DFT results

* gaseous CoO, name: cobalt monoxide: r2SCAN-D4//ωB97X-D3(BJ) (remark: not checked against measurements; a ground state's spin is unsure) adiabatic EA 1.58 eV
* gaseous [AlH3]2, name: aluminium trihydride dimer: CCSD(T)//ωB97X-D3(BJ) (remark: not checked against measurements) adiabatic electron affinity (anion optimises to a rearranged structure) 0.43 eV, vertical detachment energy of the rearranged anion 2.30 eV
* gaseous As(OMe)3, name: trimethoxyarsine: CCSD(T)//ωB97X-D3(BJ) (remark: not checked against measurements; the ion is at best metastable) adiabatic EA -0.37 eV, first VDE of the corresponding monoanion 1.81 eV
* gaseous tBu, name: tert-butyl radical: r2SCAN-D4//ωB97X-D3(BJ) (remark: this method's mean absolute error is over its lab check's limit; the ion is at best metastable) adiabatic EA -0.23 eV
* gaseous NC4H8, name: the neutral radical of the pyrrolidino ligand: CCSD(T)//ωB97X-D3(BJ) adiabatic EA 0.61 eV
* gaseous SiF3OSiF2: ωB97M-V//ωB97X-D3(BJ) (remark: not checked against measurements) adiabatic EA 2.89 eV
* gaseous MoCl2(NCMe)2, name: bis(acetonitrile)dichloromolybdenum: r2SCAN-D4//ωB97X-D3(BJ) (remark: not checked against measurements; a ground state's spin is unsure; the ion is at best metastable) adiabatic EA 0.70 eV, first VDE of the corresponding monoanion 0.71 eV
* gaseous CFCl2, name: dichlorofluoromethyl radical: PBE0-D3(BJ)//ωB97X-D3(BJ) (remark: this method's mean absolute error is over its lab check's limit) adiabatic EA 1.84 eV